DFT results

crystal & symmetry & theory & density of states within about 0.2 eV of the Fermi level [states/eV per atom] & mean Fermi velocity [10⁵ m/s] & spin polarisation near the Fermi level [%] & shear modulus (Hill average) [GPa] & Young's modulus (Hill average) [GPa] & elastic constant C11 [GPa] \\
\hline
L10 NiFe & P4/mmm & PBE & 0.632 & 4.527 & -46.93 & 88.42 & 228.9 & 349.2 \\